Calculated properties

phonons alone in r2SCAN, at 300 K run on Hf4AlC3 in P6_3/mmc finished: r2SCAN electron mean free path at 300 K = 15.2 nm
phonons alone in r2SCAN, at 300 K run on ScHf5N5 in C2/m finished: r2SCAN electron mean free path at 300 K = 5.6 nm